* Ba$_{6}$Sr$_{7}$ (R$\bar{3}$m, #166): r2SCAN magnetic moment 0.06 μ_B/atom